compound; case; method; remark; result
otherwise hydrogen-terminated Si(110) surface; band of the Si-H stretch of SiH bonded to three Si (4 modes per cell) beside the reacting site before the step GaCl3(g) → GaCl2* + Cl* (at two bonded surface atoms (bare Si and bare Si)), 1.3 nm² surface cell; r2SCAN+rVV10; -; "harmonic wavenumber of the band's lowest mode 2138 cm-1; harmonic wavenumber of the band's highest mode 2156 cm-1"
hydroxylated (101) face of α-cristobalite SiO2 with 4.9 OH nm⁻² present as single silanols; band of the antisymmetric deformation of CH3 bonded to Si (6 modes per cell) at the reacting site after the step Hf-O-H* + SiMe3(NMe2) → Hf-O-SiMe3* + HNMe2 (earlier: HfCl4 binds at O-H and loses Cl as HCl, then H2O replaces the grafted group's Cl with OH, releasing HCl (three times)), 1.6 nm² surface cell; r2SCAN+rVV10; "such values missed their lab check in r2SCAN+rVV10; the product may have lower forms"; "harmonic wavenumber of the band's lowest mode 1433 cm-1; harmonic wavenumber of the band's highest mode 1457 cm-1"
amorphous InGaZnO4 with 6.9 OH/nm²; "band of the rock of CH3 bonded to Si (the highest in wavenumber of 3 such; 3 modes per cell) at the reacting site after the step O-H* + SiMe3(NMe2) → O-SiMe3* + HNMe2, 1.2 nm² surface cell"; r2SCAN+rVV10; "such values missed their lab check in r2SCAN+rVV10; one small patch, and a learned potential made the glass; the product may have lower forms"; "harmonic wavenumber of the band's lowest mode 842 cm-1; harmonic wavenumber of the band's highest mode 855 cm-1; harmonic wavenumber (as seen by a field normal to the surface) 852 cm-1; harmonic wavenumber (as seen by a field parallel to the surface) 847 cm-1"
α-Al2O3(0001) (hydroxylated, bridging OH: 15.3 nm⁻²); band of the symmetric C-H stretch of CH3 bonded to O (2 modes per cell) at the reacting site after the step O-H* + SiPh(OMe)3 → O-SiPh(OMe)2* + MeOH, 1.4 nm² surface cell; r2SCAN+rVV10; "such values missed their lab check in r2SCAN+rVV10; the product may have lower forms"; "harmonic wavenumber of the band's lowest mode 2986 cm-1; harmonic wavenumber of the band's highest mode 3001 cm-1; harmonic wavenumber (as seen by a field normal to the surface) 2993 cm-1; harmonic wavenumber (as seen by a field parallel to the surface) 3000 cm-1"
Ir(111), with a quarter layer of O in fcc hollows (2×2); "band of the bend of CH bonded to two C and Ru (mixed with the bend of CH bonded to two C and Ir; the 3rd highest in wavenumber of 6 such; 3 modes per cell) at the reacting site after the step RuCp2 → Ru(C5H5)* + C5H5*, 1.0 nm² cell"; r2SCAN+rVV10; "such values missed their lab check in r2SCAN+rVV10; the product may have lower forms"; "harmonic wavenumber of the band's lowest mode 1061 cm-1; harmonic wavenumber of the band's highest mode 1069 cm-1"
Mo(110) with no preadsorbed species; "band of the antisymmetric deformation of CH3 bonded to Mo and Si (mixed with the umbrella of CH3 bonded to Mo and Si; the lower in wavenumber of 2 such; 2 modes per cell) at the reacting site before the step F* + SiMe3* → SiMe3F (earlier: SiMe3F dissociates at its bond to F), 1.1 nm² surface cell"; r2SCAN+rVV10; such values missed their lab check in r2SCAN+rVV10; "harmonic wavenumber of the band's lowest mode 1300 cm-1; harmonic wavenumber of the band's highest mode 1312 cm-1"
bare Al(111); "band of the antisymmetric N-C stretch of CH3 bonded to N (mixed with the rock of CH3 bonded to N; the higher in wavenumber of 2 such; 4 modes per cell) at the reacting site after the step Hf(NMe2)4 → Hf(NMe2)3* + NMe2*, 1.1 nm² cell"; r2SCAN+rVV10; "such values missed their lab check in r2SCAN+rVV10; the product may have lower forms"; "harmonic wavenumber of the band's lowest mode 1113 cm-1; harmonic wavenumber of the band's highest mode 1176 cm-1"
β-Si3N4(0001) with surface densities of 6.0 nm⁻² for NH2 and 6.0 nm⁻² for NH; "band of the rock of NH2 bonded to Si (the higher in wavenumber of 2 such; 2 modes per cell) at the reacting site after the step N-H* + MoCl5 → N-MoCl4* + HCl, 1.5 nm² surface cell"; r2SCAN+rVV10; "such values missed their lab check in r2SCAN+rVV10; other bonds also changed, which the equation doesn't show; the product may have lower forms"; "harmonic wavenumber of the band's lowest mode 907 cm-1; harmonic wavenumber of the band's highest mode 911 cm-1"
Ru(0001) with no preadsorbed species; band of the antisymmetric Ru-N stretch of N bonded to C and three Ru (2 modes per cell) at the reacting site after the step NMe2* → NMe* + CH3* (earlier: NMe2 is adsorbed alone), 1.0 nm² surface cell; r2SCAN+rVV10; "such values missed their lab check in r2SCAN+rVV10; the product may have lower forms"; "harmonic wavenumber of the band's lowest mode 476 cm-1; harmonic wavenumber of the band's highest mode 485 cm-1"